BaGd2CoO5 (Immm); DFT-r2SCAN; N(E) within ~0.4 eV of E_F 0.071 states/eV per atom; degree of spin polarisation around E_F -61.06 %; largest atomic spin magnetic moment 6.918 μB
Zr3Pd4Ge2Si2 (C2/m), antimony at the silicon position, 1 out of 6; vdW-DF3-opt2; N(E) within ~0.4 eV of E_F 0.401 states/eV per atom
delafossite PdCoO2 (R-3m), Re substituting for Co, 1 in 7; DFT (LDA); N(E) within ~0.4 eV of E_F 0.520 states/eV per atom; degree of spin polarisation around E_F 3.12 %; M_tot per cell 1.756 μB; largest atomic spin magnetic moment 1.219 μB
Mg2Pd8Zn (Cmmm); r2SCAN+SOC; N(E) within ~0.4 eV of E_F 0.693 states/eV per atom
PtTa2Se6, neutral Ta vacancy in a sheet, 27-atom cell; r2SCAN+D3(BJ)-ATM; N(E) within ~0.4 eV of E_F 0.197 states/eV per atom
D03 Fe3Ga (Fm-3m), nickel at the gallium position, 25% Ni-doped; DFT-PBEsol; N(E) within ~0.4 eV of E_F 1.022 states/eV per atom; degree of spin polarisation around E_F -37.86 %; M_tot per cell 26.76 μB; largest atomic spin magnetic moment 2.403 μB
beta1-Cu3Al (Fm-3m); OFR2; N(E) within ~0.4 eV of E_F 0.267 states/eV per atom
Hf3Zr3CN5 (Pmm2), arsenic at the nitrogen position (site 3 of 5), 1 out of 10; DFT-HSE06; N(E) within ~0.4 eV of E_F 0.237 states/eV per atom
ZrCo3Ni3Ge6 (P31m), neutral missing nickel atom, 39-atom simulation cell; DFT-HSE06; N(E) within ~0.4 eV of E_F 0.325 states/eV per atom
Au3Ag2Sn2 (C2/m), cadmium at the silver position, 1 out of 8; DFT-HSE06; N(E) within ~0.4 eV of E_F 0.262 states/eV per atom
BaHg2 (Imma), gallium at the mercury position, 1 out of 16; DFT-PBEsol; N(E) within ~0.4 eV of E_F 0.687 states/eV per atom
ordered Fe3Ge0.5Si0.5 (P4/mmm), manganese at the iron position (next to 8 Fe and 4 Ge), 1 out of 24; DFT-r2SCAN; N(E) within ~0.4 eV of E_F 0.483 states/eV per atom; degree of spin polarisation around E_F -1.94 %; M_tot per cell 60.93 μB; largest atomic spin magnetic moment 3.095 μB
ScZrRh6 (P4/mmm), neutral missing rhodium atom (site 2 of 2), 32-atom simulation cell; N12; N(E) within ~0.4 eV of E_F 0.997 states/eV per atom
ZrMnRh2 (Fm-3m), neutral rhodium-on-zirconium antisite, 32-atom simulation cell; DFT (LDA); N(E) within ~0.4 eV of E_F 0.633 states/eV per atom; degree of spin polarisation around E_F -0.78 %; M_tot per cell 36.84 μB; largest atomic spin magnetic moment 3.765 μB
Ca3Pd2Ga3Ge (P31m), neutral missing gallium atom, 27-atom simulation cell; DFT-r2SCAN; N(E) within ~0.4 eV of E_F 0.375 states/eV per atom
Hf2TiNi (P4/mmm); DFT-r2SCAN; N(E) within ~0.4 eV of E_F 1.056 states/eV per atom
La12Sc6CoPt11 (Amm2); mBEEF; N(E) within ~0.4 eV of E_F 0.971 states/eV per atom
Nb2MoVS8 (Imm2); r2SCAN+D3(BJ)-ATM; N(E) within ~0.4 eV of E_F 0.582 states/eV per atom
LaPtAlO6 (P312), neutral missing oxygen atom, 27-atom simulation cell; DFT-r2SCAN; N(E) within ~0.4 eV of E_F 0.581 states/eV per atom
Ag2Cu7Al3 (Imm2); DFT-r2SCAN; N(E) within ~0.4 eV of E_F 0.270 states/eV per atom
HfNbRh6 (P-6m2), ruthenium at the rhodium position (site 2 of 2), 1 out of 18; DFT-HSE06; N(E) within ~0.4 eV of E_F 0.606 states/eV per atom
Cu4Zn3 (I4/mmm), gallium at the zinc position (next to 6 Cu and 8 Zn), 1 out of 15; DFT-PBEsol; N(E) within ~0.4 eV of E_F 0.256 states/eV per atom
Ni4AuIn (F-43m); AM05 (remark: not the ground state; doubtful); N(E) within ~0.4 eV of E_F 1.071 states/eV per atom
BiSbAs2 (Pm), Sn substituting for As (next to 2 Bi and 4 Sb), 1 in 16; DFT-PBEsol; N(E) within ~0.4 eV of E_F 0.221 states/eV per atom
Sc3Ru2Pt (P-3m1), nickel at the platinum position, 1 out of 6; DFT-PBEsol; N(E) within ~0.4 eV of E_F 0.433 states/eV per atom
Ti2WCuAl8 (Amm2), silicon at the aluminum position (next to 6 Al, 2 Cu, 2 Ti and 2 W), 1 out of 24; DFT-PBEsol; N(E) within ~0.4 eV of E_F 0.468 states/eV per atom
Nb3In (Pm-3n), Ga substituting for In, 1 in 8; BEEF-vdW; N(E) within ~0.4 eV of E_F 1.310 states/eV per atom
Ti2Sn (P63/mmc), hafnium at the titanium position (14-fold site), 1 out of 24; r2SCAN+SOC; N(E) within ~0.4 eV of E_F 0.766 states/eV per atom
Ta2Ru3Co3 (P4mm); r2SCAN+rVV10; N(E) within ~0.4 eV of E_F 1.014 states/eV per atom
ordered Mo0.5W0.5Pt2Si3 (Pm); DFT-r2SCAN; N(E) within ~0.4 eV of E_F 0.200 states/eV per atom; formation energy referenced to the Pmc21 phases of MoPt2Si3 and WPt2Si3 -0.528 meV atom⁻¹
CrCu7 (Fm-3m); r2SCAN-L; N(E) within ~0.4 eV of E_F 0.356 states/eV per atom; degree of spin polarisation around E_F -5.13 %; largest atomic spin magnetic moment 3.493 μB
CrCo7 (Fm-3m); r2SCAN-L; N(E) within ~0.4 eV of E_F 1.214 states/eV per atom; degree of spin polarisation around E_F -22.54 %; largest atomic spin magnetic moment 1.834 μB